Simulation summary

Q: What does DFT-r2SCAN give for Ra2BiCmO6 [No. 12]?
A: The minimum bismuth–oxygen bond distance d_min is 2.12 Å, the Cm–O nearest-neighbor distance is 2.29 Å and the minimum radium–oxygen bond distance d_min is 2.92 Å.

Task: estimate the r²SCAN+rVV10 result for C22H18O8 [No. 2].
Answer: minimum hydrogen–oxygen bond distance d_min 0.97 Å, minimum carbon–hydrogen bond distance d_min 1.08 Å, minimum carbon–oxygen bond distance d_min 1.23 Å and distance between nearest carbon atoms 1.38 Å

Q: What does r²SCAN+U+rVV10 give for TlFe2Br8 [C2/m]?
A: The minimum iron–bromine bond distance d_min is 2.30 Å and the minimum thallium–bromine bond distance d_min is 2.92 Å.

Task: estimate the DFT-r2SCAN result for RbAlAs2O7 [P-1].
Answer: minimum arsenic–oxygen bond distance d_min 1.66 Å, minimum aluminum–oxygen bond distance d_min 1.89 Å and minimum rubidium–oxygen bond distance d_min 2.87 Å

Task: estimate the DFT-r2SCAN result for Pt5Ge [No. 12].
Answer: minimum platinum–germanium bond distance d_min 2.67 Å and distance between nearest platinum atoms 2.69 Å

Task: estimate the DFT-r2SCAN result for Li4PbPtO6 [C2].
Answer: minimum lithium–oxygen bond distance d_min 2.01 Å, minimum platinum–oxygen bond distance d_min 2.02 Å and minimum lead–oxygen bond distance d_min 2.18 Å

Task: estimate the DFT-r2SCAN result for BaSr2Au2 [No. 127].
Answer: distance between nearest gold atoms 3.03 Å, minimum barium–gold bond distance d_min 3.36 Å and minimum strontium–gold bond distance d_min 3.37 Å

Q: What does DFT-r2SCAN give for Ni3Si [No. 139]?
A: The distance between nearest nickel atoms is 2.43 Å and the minimum nickel–silicon bond distance d_min is 2.43 Å.